Au_{Pd} in intermetallic PdNi6 (I4/mmm, tetragonal) (1 of 5 replaced) was studied in DFT (PBEsol), where its energy of substitution equals 0.28 eV.